DFT results

[HSE06 hybrid DFT] YWN₃ (P2₁/m, monoclinic), nitrogen self-interstitial (remark: further charges may be stable): transition level ε(+3/+1) measured from the VBM = 1.00 eV, transition level ε(+3/+1) measured down from the CBM = 1.39 eV, transition level ε(+1/-1) measured from the VBM = 1.32 eV, transition level ε(+1/-1) measured down from the CBM = 1.06 eV, transition level ε(-1/-3) measured from the VBM = 2.32 eV, transition level ε(-1/-3) measured down from the CBM = 0.06 eV
[r2SCAN+U] BaV4O9 (P2/c), (100) surface, ending in half a plane of Ba over O: displacement of surface barium atoms away from the middle of the slab = -0.52 Å
[HSE06 hybrid DFT] perovskite CaZrS₃, antisite calcium on the zirconium sublattice (remark: further charges may be stable): transition level ε(0/-2) measured from the VBM = 0.41 eV, transition level ε(0/-2) measured down from the CBM = 1.62 eV
[r2SCAN meta-GGA] ScNiB₄(100) surface (Pbam, orthorhombic), outermost layer B, subsurface ScNiB₂: displacement of surface boron atoms away from the middle of the slab = -0.28 Å